First-principles data

Co_2 on clean W-terminated WC(0001) (most favorable adsorption geometry found, cluster unreacted with the surface) was studied in RPBE (remark: the same calculation in r2SCAN+rVV10 missed its lab check), where its binding energy per atom against isolated adatoms (positive if bound) equals -0.03 eV, its energy to detach one atom as an isolated adatom equals -0.07 eV, its energy per atom relative to the bulk metal equals 0.42 eV and its binding energy per atom against free atoms (positive if bound) equals 3.93 eV.
Within r2SCAN+rVV10, a 2-atom Bi cluster on bare cubic TaN(100), distorted (lowest form found, unreacted with the surface) (remark: this method missed its lab check; the slab's magnetism may be an artefact; a soft, vacancy-free slab, unlike the real crystal) is found to have a binding energy per atom against isolated adatoms (positive if bound) of 0.29 eV, an energy to detach one atom as an isolated adatom of 0.57 eV and a binding energy per atom against free atoms (positive if bound) of 2.98 eV.
5-atom Rh cluster on α-cristobalite SiO2(101) with 4.9 F per 100 Å² (most favorable adsorption geometry found, cluster unreacted with the surface) was studied in r2SCAN+rVV10 (remark: this method missed its lab check; an atom lies within the surface; rests on an intact structure that is metastable against reacting with the surface), where its binding energy per atom against isolated adatoms (positive if bound) equals 2.03 eV and its energy to detach one atom as an isolated adatom equals 3.04 eV.
Within rev-vdW-DF2, a 6-atom Ir cluster on monolayer MoSe2 (lowest form found, unreacted with the surface) (remark: the same calculation in r2SCAN+rVV10 missed its lab check; rests on an intact structure that is metastable against reacting with the surface) is found to have a binding energy per atom against isolated adatoms (positive if bound) of 1.81 eV, an energy to detach one atom as an isolated adatom of 2.66 eV and an energy to split into adsorbed clusters of 4 and 2 atoms of 4.64 eV.
a 2-atom Cu cluster on bare rutile TiO2(110) (lowest form found, unreacted with the surface) was studied in rev-vdW-DF2 (remark: the same calculation in r2SCAN+rVV10 missed its lab check; depends on the slab's thickness), where its binding energy per atom against isolated adatoms (positive if bound) equals 0.37 eV, its energy to detach one atom as an isolated adatom equals 0.74 eV, its energy per atom relative to the bulk metal equals 1.40 eV and its binding energy per atom against free atoms (positive if bound) equals 2.20 eV.
Zn_5 cluster on the clean AlN(10-10) surface (most favorable adsorption geometry found, cluster unreacted with the surface) was studied in rev-vdW-DF2 (remark: the same calculation in r2SCAN+rVV10 missed its lab check), where its binding energy per atom against isolated adatoms (positive if bound) equals 0.13 eV, its energy per atom relative to the bulk metal equals 0.23 eV, its binding energy per atom against free atoms (positive if bound) equals 0.88 eV and its energy to split into adsorbed clusters of 3 and 2 atoms equals 0.60 eV.
Within r2SCAN+rVV10, 2-atom Sb cluster on H-passivated Si(111) with one H per surface Si atom (most favorable adsorption geometry found, cluster unreacted with the surface) (remark: this method missed its lab check; rests on an intact structure that is metastable against reacting with the surface) is found to have a binding energy per atom against isolated adatoms (positive if bound) of 1.37 eV, an energy to detach one atom as an isolated adatom of 2.74 eV and a binding energy per atom against free atoms (positive if bound) of 1.52 eV.
a 3-atom Rh cluster on Mo(110) (lowest form found, unreacted with the surface) was studied in DFT (PBEsol) (remark: the same calculation in r2SCAN+rVV10 missed its lab check), where its binding energy per atom against isolated adatoms (positive if bound) equals 0.13 eV, its energy to detach one atom as an isolated adatom equals 0.27 eV, its energy per atom relative to the bulk metal equals -0.24 eV and its binding energy per atom against free atoms (positive if bound) equals 6.91 eV.